First-principles data

Si(111) with a monolayer of H (one on each outermost Si atom), etch step (*Si)GeH2F + H2O(g) → *SiH + GeH2F(OH)(g) (H2O breaking the last Ge-Si back bond), A_cell = 1.15 nm² by HSE06-D3(BJ)//r²SCAN+rVV10 with a ωB97M-V cluster correction (remark: r2SCAN+rVV10 missed its lab check on barriers) => energy barrier from the adsorbed reactants to the transition state 1.84 eV, barrier height relative to the separated reactants 1.57 eV, Ea,rev (from adsorbed products) 1.64 eV